{"compound": "Hf4ZrC5", "space_group": "I4/m", "system": "(110) surface, 10.3 Å film", "method": "HSEsol", "density of states within about 0.2 eV of the Fermi level [states/eV per atom]": 0.082}
{"compound": "Y₂Cu₄AlGa₃", "space_group": "Amm2", "method": "PBEsol", "density of states within about 0.4 eV of the Fermi level [states/eV per atom]": 0.445, "energy of mixing from YCu2Ga2 and YCu2Al2 in the I4/mmm structure [meV/atom]": -6.715}
{"compound": "Cs₂MnFeC₆N₆", "space_group": "I4/mmm", "system": "P incorporated on the C sublattice, 1 out of 12", "method": "PBEsol", "density of states within about 0.4 eV of the Fermi level [states/eV per atom]": 0.218, "spin polarisation near the Fermi level [%]": -55.15, "net spin moment of the cell [μB]": 1, "largest spin moment on one atom [μB]": 0.712}
{"compound": "CsRhSe₂", "space_group": "P-3m1", "method": "PBEsol+DMFT", "largest lasting moment of a d shell in the paramagnet [μB]": 0.000, "largest instantaneous moment of a d shell [μB]": 1.168}